With rev-vdW-DF2, we obtain for the decomposition CH3C(N)NC(CH2)CH2* → CH2C(CH2)NC(CH2)N* + H* over Ni-terminated δ-Ni2Si(100), indexed with b < a < c (remark: this method missed its lab check) an activation barrier from the adsorbed reactant of 1.11 eV. Calculations on the reaction Rh(acac)(CO)2* → Rh(acac)(CO)* + CO* on Al/Rh-terminated RhAl(110) (acac: acetylacetonate) with optB88-vdW//rev-vdW-DF2 (remark: the same calculation in rev-vdW-DF2 missed its lab check) yield an activation barrier from the adsorbed reactant of 0.46 eV and an energy of the transition state relative to the gas-phase reactant of -2.23 eV.